| Crystal | Space group | Method | Volume [Å³/atom] |
|---|---|---|---|
| orthorhombic RbAgPu2Se4 | #63 | r²SCAN+rVV10 | 28.4 |
| cubic Ru2CrGa | #225 | r²SCAN | 13.2 |
| orthorhombic LaBi2IO8 | #65 | r²SCAN | 15.9 |
| tetragonal Ba3Rh4Sn16 | #139 | r²SCAN | 27.3 |